Calculated properties

tungstia (P-42_1m, tetragonal), [001] axis strained uniaxially by -0.8% | r²SCAN (remark: doubtful) | orientationally averaged effective hole mass (harmonic average): 1.687 m_e
PtNi2Si4 (R-3m) | HSE06 | bulk modulus: 182 GPa